Compound, Symmetry, Case, Functional, Remark, Result
HfSi2, Cmcm, "free-standing [001] nanowire (d = 0.82 nm), longitudinal transport at 300 K, one 12-atom Hf4Si8 unit per period", PBEsol on rescaled r²SCAN geometries, not checked against measurements; functionals differ widely on its moments, ballistic conductance (Fermi level shifted by -0.2 eV) 2.53 G₀; ballistic conductance (Fermi level shifted by -0.1 eV) 3.14 G₀; ballistic conductance (Fermi level shifted by +0.1 eV) 3.45 G₀; ballistic conductance (Fermi level shifted by +0.2 eV) 4.19 G₀
OsSi, Pm-3m, "free-standing 1.15 nm diameter [100] nanowire, 24 atoms per repeat, as Os12Si12, 300 K, current along the wire", PBEsol + non-self-consistent spin-orbit coupling on rescaled r²SCAN geometries, "not checked against measurements; run without spin, though it may be magnetic", ballistic conductance (Fermi level shifted by -0.2 eV) 8.79 G₀; ballistic conductance (Fermi level shifted by -0.1 eV) 9.61 G₀; ballistic conductance (Fermi level shifted by +0.1 eV) 10.4 G₀; ballistic conductance (Fermi level shifted by +0.2 eV) 9.86 G₀
Nb3Al, Pm-3n, "free-standing 1.02 nm diameter [100] nanowire, 24 atoms per repeat, as Al6Nb18, 300 K, current along the wire", PBEsol on rescaled r²SCAN geometries, not checked against measurements, ballistic conductance (Fermi level shifted by -0.2 eV) 3.29 G₀; ballistic conductance (Fermi level shifted by -0.1 eV) 3.49 G₀; ballistic conductance (Fermi level shifted by +0.1 eV) 4.14 G₀; ballistic conductance (Fermi level shifted by +0.2 eV) 3.27 G₀
Al3Ir, P63/mmc, "free-standing [10-10] nanowire (d = 0.46 nm), longitudinal transport at 300 K, one 8-atom Al6Ir2 unit per period", RPBE on rescaled r²SCAN geometries, not checked against measurements; partly reconstructed from the ideal cut, ballistic conductance 2.79 G₀; ballistic conductance per cross-sectional area 1.28 ×10¹⁵ S/m²; ratio to the bulk's ballistic conductance per area 5.01; ratio to the bulk's conductivity (at the same constant relaxation time) 4.07; share of the ballistic conductance in the majority spin channel 62 %
PdSi, Pnma, "free-standing [100] nanowire (d = 0.97 nm), longitudinal transport at 300 K, one 28-atom Pd14Si14 unit per period", r2SCAN, not checked against measurements; partly reconstructed from the ideal cut, ballistic conductance 3.07 G₀; ballistic conductance per cross-sectional area 0.321 ×10¹⁵ S/m²; ratio to the bulk's ballistic conductance per area 0.530; ratio to the bulk's conductivity (at the same constant relaxation time) 0.374
Mo3Al, Pm-3n, "free-standing [100] nanowire (d = 0.56 nm), longitudinal transport at 300 K, one 8-atom Al2Mo6 unit per period", r2SCAN, not checked against measurements; another spin state competes, ballistic conductance 3.65 G₀; ballistic conductance per cross-sectional area 1.15 ×10¹⁵ S/m²; ratio to the bulk's ballistic conductance per area 2.01; ratio to the bulk's conductivity (at the same constant relaxation time) 2.64
Ti, P63/mmc, "free-standing [2-1-10] nanowire (d = 0.87 nm), 10 atoms/cell, 300 K, I ∥ wire axis", r2SCAN, "not checked against measurements; magnetic here, unlike the bulk, perhaps spuriously; functionals differ widely on its moments; a lower magnetic state may have been missed", ballistic conductance (Fermi level shifted by -0.2 eV) 6.12 G₀; ballistic conductance (Fermi level shifted by -0.1 eV) 6.32 G₀; ballistic conductance (Fermi level shifted by +0.1 eV) 5.40 G₀; ballistic conductance (Fermi level shifted by +0.2 eV) 3.73 G₀
Ir, Fm-3m, "free-standing [100] nanowire (d = 2.04 nm), 88 atoms/cell, 300 K, I ∥ wire axis", RPBE on rescaled r²SCAN geometries, not checked against measurements, ballistic conductance (Fermi level shifted by -0.2 eV) 34.8 G₀; ballistic conductance (Fermi level shifted by -0.1 eV) 35.1 G₀; ballistic conductance (Fermi level shifted by +0.1 eV) 32.1 G₀; ballistic conductance (Fermi level shifted by +0.2 eV) 39.0 G₀
Ni2Al3, P-3m1, "free-standing [2-1-10] nanowire (d = 1.15 nm), longitudinal transport at 300 K, one 31-atom Al19Ni12 unit per period", r2SCAN, not checked against measurements, ballistic conductance 5.65 G₀; ballistic conductance per cross-sectional area 0.419 ×10¹⁵ S/m²; ratio to the bulk's ballistic conductance per area 0.736; ratio to the bulk's conductivity (at the same constant relaxation time) 0.498
TaN, P-6m2, "free-standing [2-1-10] nanowire (d = 1.56 nm), longitudinal transport at 300 K, one 52-atom Ta26N26 unit per period", r2SCAN, "not checked against measurements; magnetic here, unlike the bulk, perhaps spuriously; another spin state competes", ballistic conductance 9.76 G₀; ballistic conductance per cross-sectional area 0.396 ×10¹⁵ S/m²; ratio to the bulk's ballistic conductance per area 11.1; ratio to the bulk's conductivity (at the same constant relaxation time) 11.2; share of the ballistic conductance in the majority spin channel 51 %
TiSi2, Cmcm, "free-standing [001] nanowire (d = 0.78 nm), longitudinal transport at 300 K, one 12-atom Ti4Si8 unit per period", r2SCAN, "not checked against measurements; magnetic here, unlike the bulk, perhaps spuriously", ballistic conductance (Fermi level shifted by -0.2 eV) 3.23 G₀; ballistic conductance (Fermi level shifted by -0.1 eV) 3.07 G₀; ballistic conductance (Fermi level shifted by +0.1 eV) 2.07 G₀; ballistic conductance (Fermi level shifted by +0.2 eV) 1.68 G₀
Al3Hf, I4/mmm, "free-standing [100] nanowire (d = 1.15 nm), D0₂₂ phase, 24 atoms per 1D cell, Al18Hf6, 300 K, j ∥ wire axis", RPBE on rescaled r²SCAN geometries, not checked against measurements; partly reconstructed from the ideal cut, ballistic conductance 5.28 G₀; ballistic conductance per cross-sectional area 0.383 ×10¹⁵ S/m²; ratio to the bulk's ballistic conductance per area 0.751; ratio to the bulk's conductivity (at the same constant relaxation time) 0.277